| formula | case | functional | remark | result |
|---|---|---|---|---|
| W(CH<sub>3</sub>O)<sub>2</sub>Br<sub>3</sub> + CH<sub>3</sub>OH → W(CH<sub>3</sub>O)<sub>3</sub>Br<sub>2</sub> + HBr (gas-phase protonolysis) | - | r2SCAN-D4//ωB97X-D3(BJ) | the same calculation in ωB97M-V missed its lab check on transition metals' reaction enthalpies; strong spin-orbit coupling is left out | heat of reaction ΔH at 298 K 10.8 kJ mol⁻¹ |
| addition MoOCl<sub>4</sub>(g) + HBr(g) → Mo(OH)BrCl<sub>4</sub>(g) | - | PBE0-D3(BJ)//ωB97X-D3(BJ) | not checked against measurements | heat of reaction ΔH at 298 K 61.5 kJ mol⁻¹ |
| the gas-phase insertion TiCl4 + GeH2 → Ti(GeH2Cl)Cl3 | - | CCSD(T)//ωB97X-D3(BJ) | the same calculation in ωB97M-V missed its lab check on transition metals' reaction enthalpies; the bond is only partly broken in the product | heat of reaction ΔH at 298 K -95.0 kJ mol⁻¹ |
| reaction of Nb(OH)Cl4 with H2O to form Nb(OH)2Cl3 and HCl in the gas phase | - | CCSD(T)//ωB97X-D3(BJ) | the same calculation in ωB97M-V missed its lab check on transition metals' reaction enthalpies | heat of reaction ΔH at 298 K -5.5 kJ mol⁻¹ |
| homogeneous gas-phase reaction of the Ta(N(CH<sub>3</sub>)<sub>2</sub>)5 precursor with SiH<sub>2</sub>Cl<sub>2</sub> (silylated product Ta(N(CH<sub>3</sub>)<sub>2</sub>)4(SiHCl<sub>2</sub>), byproduct HN(CH<sub>3</sub>)<sub>2</sub>) | - | PW6B95-D3(BJ)//ωB97X-D3(BJ) | not checked against measurements | heat of reaction ΔH at 298 K 35.6 kJ mol⁻¹ |
| gas-phase protolysis TaH3Cp2 + HCl → TaH2Cp2Cl + H2 | - | PBE0-D3(BJ)//ωB97X-D3(BJ) | the same calculation in ωB97M-V missed its lab check on transition metals' reaction enthalpies | heat of reaction ΔH at 298 K -70.6 kJ mol⁻¹ |
| WHBr<sub>4</sub> + BH<sub>3</sub> → WH<sub>2</sub>Br<sub>3</sub> + BH<sub>2</sub>Br (gas-phase ligand exchange) | - | PBE0-D3(BJ)//ωB97X-D3(BJ) | not checked against measurements; strong spin-orbit coupling is left out | heat of reaction ΔH at 298 K -7.2 kJ mol⁻¹ |
| the gas-phase silylation HfF4 + SiHCl3 → Hf(SiCl3)F3 + HF | - | CCSD(T)//ωB97X-D3(BJ) | not checked against measurements; an atom bridges the metal and another atom in the product | heat of reaction ΔH at 298 K 217.1 kJ mol⁻¹ |
| the gas-phase abstraction Rh(EtCp)(CO)2 + OH → Rh(cyclo[C(CH2CH2)CHCHCHCH])(CO)2 + H2O | - | PBE0-D3(BJ)//ωB97X-D3(BJ) | the same calculation in ωB97M-V missed its lab check on transition metals' reaction enthalpies | heat of reaction ΔH at 298 K -69.0 kJ mol⁻¹ |
| the gas-phase ligand exchange NiCp(NO) + AlCl3 → NiCl(NO) + AlCpCl2 | - | PW6B95-D3(BJ)//ωB97X-D3(BJ) | not checked against measurements; spin-contaminated | heat of reaction ΔH at 298 K 84.6 kJ mol⁻¹ |
| homogeneous gas reaction VOCl<sub>3</sub> + SiF<sub>2</sub> → VO(SiClF<sub>2</sub>)Cl<sub>2</sub> (bond insertion) | - | ωB97M-V//ωB97X-D3(BJ) | this method missed its lab check on transition metals' reaction enthalpies; a species has a lower, rearranged form | heat of reaction ΔH at 298 K -121.4 kJ mol⁻¹; free enthalpy of reaction Δ<sub>r</sub>G at 100 °C and 1 bar -61.4 kJ mol⁻¹; free enthalpy of reaction Δ<sub>r</sub>G at 200 °C and 1 bar -44.2 kJ mol⁻¹; free enthalpy of reaction Δ<sub>r</sub>G at 300 °C and 1 bar -27.1 kJ mol⁻¹; free enthalpy of reaction Δ<sub>r</sub>G at 400 °C and 1 bar -9.9 kJ mol⁻¹ |
| addition RuO<sub>4</sub>(g) + HF(g) → RuO<sub>3</sub>(OH)F(g) | - | r2SCAN-D4//ωB97X-D3(BJ) | not checked against measurements; a species has a lower, rearranged form | heat of reaction ΔH at 298 K 68.1 kJ mol⁻¹ |
| the gas-phase protolysis Ta(CH3)3Cl2 + N2H4 → Ta(NH2NH)(CH3)2Cl2 + CH4 | - | r2SCAN-D4//ωB97X-D3(BJ) | the same calculation in ωB97M-V missed its lab check on transition metals' reaction enthalpies | heat of reaction ΔH at 298 K -159.7 kJ mol⁻¹ |
| the gas-phase protolysis Sn(CH3O)2Cl2 + CH3OH → Sn(CH3O)3Cl + HCl | - | ωB97M-V//ωB97X-D3(BJ) | - | heat of reaction ΔH at 298 K 57.8 kJ mol⁻¹; free enthalpy of reaction Δ<sub>r</sub>G at 100 °C and 1 bar 64.1 kJ mol⁻¹; free enthalpy of reaction Δ<sub>r</sub>G at 200 °C and 1 bar 66.1 kJ mol⁻¹; free enthalpy of reaction Δ<sub>r</sub>G at 300 °C and 1 bar 68.0 kJ mol⁻¹; free enthalpy of reaction Δ<sub>r</sub>G at 400 °C and 1 bar 69.9 kJ mol⁻¹ |
| gas-phase abstraction Ir(acac)3 + H → Ir(CH3C(O)CHC(CH2)O)(acac)2 + H2 | acac: acetylacetonate | r2SCAN-D4//ωB97X-D3(BJ) | the same calculation in ωB97M-V missed its lab check on transition metals' reaction enthalpies | heat of reaction ΔH at 298 K -62.2 kJ mol⁻¹ |
| HfCl<sub>2</sub>I<sub>2</sub> + HI → HfClI<sub>3</sub> + HCl (gas-phase protonolysis) | - | CCSD(T)//ωB97X-D3(BJ) | the same calculation in ωB97M-V missed its lab check on transition metals' reaction enthalpies | heat of reaction ΔH at 298 K 10.9 kJ mol⁻¹ |
| AlH<sub>2</sub>F + BH<sub>3</sub> → AlH<sub>3</sub> + BH<sub>2</sub>F (gas-phase ligand exchange) | - | ωB97M-V//ωB97X-D3(BJ) | not checked against measurements | heat of reaction ΔH at 298 K 38.2 kJ mol⁻¹; free enthalpy of reaction Δ<sub>r</sub>G at 100 °C and 1 bar 38.0 kJ mol⁻¹; free enthalpy of reaction Δ<sub>r</sub>G at 200 °C and 1 bar 38.0 kJ mol⁻¹; free enthalpy of reaction Δ<sub>r</sub>G at 300 °C and 1 bar 38.2 kJ mol⁻¹; free enthalpy of reaction Δ<sub>r</sub>G at 400 °C and 1 bar 38.3 kJ mol⁻¹ |
| the gas-phase abstraction YCl3 + SiCl3 → YCl2 + SiCl4 | - | ωB97M-V//ωB97X-D3(BJ) | this method missed its lab check on transition metals' reaction enthalpies | heat of reaction ΔH at 298 K 52.5 kJ mol⁻¹; free enthalpy of reaction Δ<sub>r</sub>G at 100 °C and 1 bar 59.3 kJ mol⁻¹; free enthalpy of reaction Δ<sub>r</sub>G at 200 °C and 1 bar 60.6 kJ mol⁻¹; free enthalpy of reaction Δ<sub>r</sub>G at 300 °C and 1 bar 61.9 kJ mol⁻¹; free enthalpy of reaction Δ<sub>r</sub>G at 400 °C and 1 bar 63.0 kJ mol⁻¹ |
| HfI<sub>4</sub> + Ga(CH<sub>3</sub>)<sub>3</sub> → Hf(CH<sub>3</sub>)I<sub>3</sub> + Ga(CH<sub>3</sub>)<sub>2</sub>I (gas-phase ligand exchange) | - | PW6B95-D3(BJ)//ωB97X-D3(BJ) | not checked against measurements | heat of reaction ΔH at 298 K 17.8 kJ mol⁻¹ |
| PtHF<sub>5</sub> + AlH<sub>3</sub> → PtH<sub>2</sub>F<sub>4</sub> + AlH<sub>2</sub>F (gas-phase ligand exchange) | - | PW6B95-D3(BJ)//ωB97X-D3(BJ) | not checked against measurements; a species has a lower, rearranged form; strong spin-orbit coupling is left out | heat of reaction ΔH at 298 K -639.8 kJ mol⁻¹ |
| homogeneous gas reaction ZrF<sub>4</sub> + SiF<sub>2</sub> → Zr(SiF<sub>3</sub>)F<sub>3</sub> (bond insertion) | - | r2SCAN-D4//ωB97X-D3(BJ) | the same calculation in ωB97M-V missed its lab check on transition metals' reaction enthalpies; a species has a lower isomer | heat of reaction ΔH at 298 K -65.6 kJ mol⁻¹ |
| reaction of RhCl3 with H2O2 to form Rh(OOH)Cl2 and HCl in the gas phase | - | PBE0-D3(BJ)//ωB97X-D3(BJ) | the same calculation in ωB97M-V missed its lab check on transition metals' reaction enthalpies; a ground state's spin is unsure | heat of reaction ΔH at 298 K -3.6 kJ mol⁻¹ |
| reaction of IrH(PF3)4 with HCl to form IrCl(PF3)4 and H2 in the gas phase | - | PBE0-D3(BJ)//ωB97X-D3(BJ) | the same calculation in ωB97M-V missed its lab check on transition metals' reaction enthalpies | heat of reaction ΔH at 298 K 25.6 kJ mol⁻¹ |
| SiH<sub>2</sub>Cl<sub>2</sub> + PH<sub>3</sub> → PH<sub>2</sub>SiH<sub>2</sub>Cl + HCl (gas-phase protonolysis) | - | PW6B95-D3(BJ)//ωB97X-D3(BJ) | - | heat of reaction ΔH at 298 K 72.5 kJ mol⁻¹ |
| gas-phase ligand exchange Pt(MeCp)(CH3)3 + GeH4 → PtH(MeCp)(CH3)2 + GeH3CH3 | - | PW6B95-D3(BJ)//ωB97X-D3(BJ) | not checked against measurements | heat of reaction ΔH at 298 K -39.6 kJ mol⁻¹ |
| HfHF<sub>3</sub> + H<sub>2</sub> → HfH<sub>2</sub>F<sub>2</sub> + HF (gas-phase protonolysis) | - | ωB97M-V//ωB97X-D3(BJ) | this method missed its lab check on transition metals' reaction enthalpies | heat of reaction ΔH at 298 K 217.8 kJ mol⁻¹; free enthalpy of reaction Δ<sub>r</sub>G at 100 °C and 1 bar 208.8 kJ mol⁻¹; free enthalpy of reaction Δ<sub>r</sub>G at 200 °C and 1 bar 206.6 kJ mol⁻¹; free enthalpy of reaction Δ<sub>r</sub>G at 300 °C and 1 bar 204.5 kJ mol⁻¹; free enthalpy of reaction Δ<sub>r</sub>G at 400 °C and 1 bar 202.5 kJ mol⁻¹ |
| gas-phase reaction Hf(CH3)2Cp2 + SiCl(OSiH3)3 → Hf(CH3)2CpCl + Si(OSiH3)3(cyclo[CHCHCHCHCH]) | second reactant: a molecular model of a chloride; surface modeled: silica | PBE0-D3(BJ)//ωB97X-D3(BJ) | not checked against measurements | heat of reaction ΔH at 298 K 48.6 kJ mol⁻¹ |
| the gas-phase ligand exchange Ir(acac)(cod) + BCl3 → Ir(cod)Cl + BCl2OC(CH3)(CHC(CH3)(O)) | acac: acetylacetonate, cod: 1,5-cyclooctadiene | PBE0-D3(BJ)//ωB97X-D3(BJ) | not checked against measurements | heat of reaction ΔH at 298 K -33.0 kJ mol⁻¹ |
| the gas-phase ligand exchange RhH2F4 + BH3 → RhH3F3 + BH2F | - | CCSD(T)//ωB97X-D3(BJ) | not checked against measurements; a species has a lower, rearranged form; a species is a high-lying quartet, not what would really form | heat of reaction ΔH at 298 K -295.6 kJ mol⁻¹ |
| homogeneous gas reaction BCl<sub>3</sub> + SiHCl → BCl<sub>2</sub>SiHCl<sub>2</sub> (bond insertion) | - | CCSD(T)//ωB97X-D3(BJ) | - | heat of reaction ΔH at 298 K -190.2 kJ mol⁻¹ |
| gas-phase abstraction SiH(N(CH3)2)3 + Cl → SiH(N(CH2)(CH3))(N(CH3)2)2 + HCl | - | PBE0-D3(BJ)//ωB97X-D3(BJ) | - | heat of reaction ΔH at 298 K -56.8 kJ mol⁻¹ |
| silyl-transfer reaction RuOF<sub>4</sub> + SiHCl<sub>3</sub> → RuO(SiCl<sub>3</sub>)F<sub>3</sub> + HF in the gas phase | - | PBE0-D3(BJ)//ωB97X-D3(BJ) | not checked against measurements; a species has a lower, rearranged form | heat of reaction ΔH at 298 K -92.6 kJ mol⁻¹ |